Simulation summary

* bare Pt(111) slab, surface Pt atom (bonded to 9 Pt, and to Ru of the adsorbate; 0.2 Å above the adsorbate-free surface's top heavy atom) beside the adsorbed product of the step RuCp2 → C10H9Ru* + H* (RuCp2 dissociates at a C-H bond of a ring), coverage 0.94 × 10¹⁴ cm⁻²: r²SCAN+rVV10 (remark: the program warned about the relaxation's electronic state; the product may have lower forms) minimum bond distance r_min(Pt–Pt) 2.77 Å, max. Pt-Pt bond distance 2.94 Å, platinum–ruthenium bond distance to the adsorbate 3.03 Å